Simulation summary

r²SCAN+rVV10 gives CaPd2PH in Cmcm a total magnetic moment per atom of 0.00 μ_B/atom.
DFT (PBEsol) predicts that cubic Pd3Se4 in Fd-3m, #227 (compare: mixture) has a V0 (PBEsol) of 20.39 Å³ per atom and a PBEsol formation enthalpy ΔHf at 0 K of -0.313 eV/atom.
RPBE predicts that the (0001) surface of Rh3Pd2 in R-3m has a DFT-RPBE CO adsorption energy of -1.17 eV, a DFT-RPBE COOH adsorption energy of -0.26 eV and a RPBE adsorption energy difference (CO minus COOH) of -0.91 eV.
DFT (r2SCAN) gives CaNi in R-3m a mean atomic volume of 24.7 Å³ per atom.
r²SCAN+rVV10 gives the rhombohedral Al3GaCdSb4Se (11-20) surface in R3m, #160 a valence band maximum below the vacuum level of 5.17 eV.
DFT (r2SCAN) gives rhombohedral RuSn3Zr12O32 in R3m, #160 a mean atomic volume of 11.2 Å³ per atom.
hybrid DFT (HSE06) gives chromatite (calcium chromate) a computed VBM–CBM gap of 3.70 eV.
hybrid DFT (HSE06) gives Hf3Al3N in Fd-3m a computed VBM–CBM gap of 0.00 eV.
the study of a defect (r²SCAN+rVV10, against HSE06's band edges) predicts that the point defect Cu_{Al} in tetragonal BiAl2P in I-42d, #122 has a ΔHf of the defect at EF = E_VBM + Eg/2 in its most favorable growth limit of 2.11 eV.
DFT (r2SCAN) gives the (20-25) surface of DyGa3 in R-3m a γ_surf of 1.05 J/m².
DFT (r2SCAN) predicts that the trigonal GaAuTe (0001) surface in P-3m1, #164 has a γ_surf of 0.03 J/m².
DFT (r2SCAN) predicts that Y3Zn4Al7 in C2/m has a crystal density of 4.63 g/cc, an E_hull (compound itself excluded from the hull) of 17 meV per atom, a cohesive energy of 3.55 eV/atom and a Fermi-level density of states of 0.38 per eV per atom.